DFT (LDA) run on Cd₅Hg₃Se₂Te₆ (Pmm2), Br dopant on a Te site (site 2 of 4), 1/12 substitution (remark: doubtful: it includes the strain energy of another functional's geometry) finished: substitution energy = -0.25 eV
DFT (LDA) run on Ni3Zn3Ga (R-3m), Hg substituting for Ga, 1 in 4 (remark: doubtful: it includes the strain energy of another functional's geometry) finished: substitution energy = 0.96 eV
DFT (r2SCAN) run on intermetallic Ta₂VRh (P4₂/mmc), Sc dopant on a Ta site, 1/16 substitution finished: substitution energy = 0.37 eV
DFT-PBEsol run on barium platinum oxide Ba₄PtO₆ (R3̄c), Rh dopant on a Pt site, 1/4 substitution finished: substitution energy = -0.12 eV
hybrid DFT (HSE06) run on NaPd3Ge2 (Imma), Pt substituting for Pd (site 2 of 2), 1 in 18 finished: substitution energy = -0.01 eV
DFT-PBEsol run on orthorhombic perovskite BaTiO₃, Au dopant on a Ti site, 1/6 substitution finished: substitution energy = 10.50 eV
PET-OMAD-S (machine-learned potential) run on nickel silicide Ni₂Si (P6̄2m), In dopant on a Si site (11-fold site), 1/9 substitution finished: substitution energy = 2.21 eV
DFT-PBEsol run on strontium scandium titanium oxide Sr₃ScTi₂O₉ (P3̄m1), F dopant on an O site (next to 2 Ti), 1/18 substitution finished: substitution energy = -3.04 eV
hybrid DFT (HSE06) run on M'-type YTaO₄, Sr dopant on an Y site, 1/4 substitution finished: substitution energy = 5.52 eV
SevenNet-l3i5 (machine-learned potential) run on Cu₂ZnSiSe₄ (Pmn2₁), In dopant on a Si site, 1/4 substitution finished: substitution energy = -0.04 eV
SevenNet-l3i5 (machine-learned potential) run on intermetallic CoPd₂Ni (P6̄m2), Au dopant on a Ni site, 1/9 substitution finished: substitution energy = -0.55 eV
DFT-PBEsol run on Mg₂Pb₃S₃Se₂ (C2/m), As dopant on a S site (next to 3 Mg and 3 Pb), 1/9 substitution finished: substitution energy = 1.97 eV
PBEsol+D3 run on Bi₂S₃O₁₂ (C2/c), Zn dopant on a Bi site, 1/4 substitution (remark: doubtful: it includes the strain energy of another functional's geometry) finished: substitution energy = 2.63 eV
r²SCAN+SOC run on Cd₂Hg₂SeTe₃ (Pmm2), As dopant on a Te site (site 1 of 2), 1/12 substitution (remark: doubtful: it includes the strain energy of another functional's geometry) finished: substitution energy = 1.07 eV
PET-OMat-S (machine-learned potential) run on Sn₃Ge₄Si₅ (Cm), Sb dopant on a Sn site (next to 2 Ge, 1 Si and 1 Sn), 1/6 substitution finished: substitution energy = 0.31 eV
hybrid DFT (HSE06) run on ilmenite CdSnO₃, Hf dopant on a Sn site, 1/8 substitution finished: substitution energy = -5.45 eV
hybrid DFT (HSE06) run on intermetallic Pd₁₃Al₉ (P3̄m1), Zn dopant on an Al site (site 1 of 3), 1/18 substitution (remark: doubtful) finished: substitution energy = 0.74 eV
SG4 run on intermetallic Sr₅Bi₃ (P6₃/mcm), Pb dopant on a Bi site, 1/12 substitution (remark: doubtful: it includes the strain energy of another functional's geometry) finished: substitution energy = 0.90 eV
PET-MAD-S 1.6+D3(BJ) (machine-learned potential) run on Al₆C₃N₂ (R3̄m), H dopant on a C site (4-fold site), 1/9 substitution finished: substitution energy = 1.88 eV
PET-OMat-S+D3(BJ) (machine-learned potential) run on TiN₃Cl₃ (P1̄), I dopant on a Cl site (site 2 of 3), 1/12 substitution finished: substitution energy = 1.14 eV
r²SCAN+D3(BJ) run on SbSI (C2/m), As dopant on a S site, 1/12 substitution finished: substitution energy = 1.71 eV
MS1 run on chalcopyrite MgGeP₂, In dopant on a Mg site, 1/10 substitution (remark: doubtful: it includes the strain energy of another functional's geometry) finished: substitution energy = 2.16 eV
r²SCAN+rVV10 run on magnesium cadmium selenide MgCd₂Se₃ (Cm), As dopant on a Se site (site 2 of 6), 1/12 substitution (remark: doubtful: it includes the strain energy of another functional's geometry) finished: substitution energy = 2.36 eV
DFT (r2SCAN) run on intermetallic TiNbAl₂ (I4̄m2), Ge dopant on an Al site (site 1 of 2), 1/18 substitution finished: substitution energy = -0.15 eV
DFT (r2SCAN) run on CaCo₂SiP (I4mm), Fe dopant on a Co site, 1/10 substitution finished: substitution energy = 0.36 eV
r²SCAN+D3(BJ)-ATM run on Sr₂CaPt₆PdB₂ (C2/m), Al dopant on a Pt site, 1/18 substitution (remark: doubtful: it includes the strain energy of another functional's geometry) finished: substitution energy = 0.79 eV
DFT-PBEsol run on TeOSe (P2₁/m), Sb dopant on a Se site, 1/8 substitution (remark: doubtful: it includes the strain energy of another functional's geometry) finished: substitution energy = 1.24 eV
MACE-MPA-0 (machine-learned potential) run on tungsten molybdenum chromium carbide WMo₃CrC₅ (Amm2), Cu dopant on a Cr site, 1/5 substitution finished: substitution energy = 2.40 eV
hybrid DFT (HSE06) run on WAlO4 (C2/m), Hf substituting for W, 1 in 8 finished: substitution energy = -3.55 eV
DFT (r2SCAN) run on Cu₂HgSiS₄ (Pmn2₁), Ga dopant on a Hg site, 1/4 substitution finished: substitution energy = 0.08 eV
DFT-PBEsol run on cesium silver titanium sulfide Cs₂Ag₂TiS₄ (P4₂/mcm), Sb dopant on a Ti site, 1/4 substitution finished: substitution energy = 5.14 eV
PET-OMat-S (machine-learned potential) run on Ag₂GeSbS₄ (Pmn2₁), Se dopant on a S site (site 2 of 3), 1/16 substitution finished: substitution energy = 0.00 eV